Calculated properties

compound & case & functional & remark & ε_∞,aa & clamped-ion permittivity along the b axis & c-axis electronic dielectric constant \\
\hline
perovskite-structured BaZrO3 & (110) film at -2% biaxial strain, space group Imma, pseudocubic axes a ≤ b & PBEsol on r²SCAN+rVV10 geometries & this method missed its lab check & 4.96 & 4.96 & 4.95 \\
Sr3Ti2O7 member of the Ruddlesden-Popper homologous series & film with +0.5% equibiaxial strain in the (001) plane, I4/mmm symmetry, Ruddlesden-Popper prototype cell axes, a ≤ b & PBEsol on r²SCAN+rVV10 geometries & this method missed its lab check & 5.53 & 5.53 & 5.27 \\
Sr2TiO4 member of the Ruddlesden-Popper homologous series & film with -0.5% equibiaxial strain in the (001) plane, I4/mmm symmetry, Ruddlesden-Popper prototype cell axes, a ≤ b & PBEsol on r²SCAN+rVV10 geometries & this method missed its lab check & 5.15 & 5.15 & 4.81 \\
perovskite SrTiO3 with 3 Ba for Sr in 4 formula units & lowest arrangement found, (001) film at -1% biaxial strain, space group Pm, pseudocubic axes a ≤ b & PBEsol on r²SCAN+rVV10 geometries & this method missed its lab check; functionals give different space groups; for one orientation of the dopants & 6.30 & 6.30 & 5.70 \\